Computed values

Within r2SCAN+rVV10, the reaction HfCl4 → HfCl3* + Cl* at a full inhibitor layer of (dimethylamino)dimethyl(octyl)silane (bound by SiMe2(nOct)(NMe2) → SiC12H28N* + ½ H2; 1.9 per nm²), less one molecule per cell, on clean Ru(0001) surface (1.57 nm² cell) (remark: the inhibitors move aside, over an unknown barrier; the reference layer relaxed to a lower form) is found to have a reacting Hf-Cl distance at the transition state of 3.20 Å, a reacting Hf-Ru distance at the transition state of 2.97 Å and a reacting Cl-Ru distance at the transition state of 2.80 Å.